Calculated properties

In2GaBP3Sb in Amm2 / r²SCAN0 / mixing energy relative to In3BP3Sb and Ga3BP3Sb in the Amm2 structure: 33.22 meV per atom